Computed values

Formula & Symmetry & Case & Method & Distance from the Ge atom to its nearest neighbour, Se (charge +1) [Å] & Displacement of the Ge atom from the lattice site (charge +1) [Å] & Distance from the Ge atom to its nearest neighbour, Se (charge 0) [Å] & Displacement of the Ge atom from the lattice site (charge 0) [Å] \\
\hline
monoclinic arsenic selenide & P2$_1$/c, #14 & Ge$_\text{As}$, 4e Wyckoff site, 3 Se neighbours, mean distance 2.42 Å & r2SCAN+rVV10 & 2.36 & 0.50 & 2.42 & 0.23 \\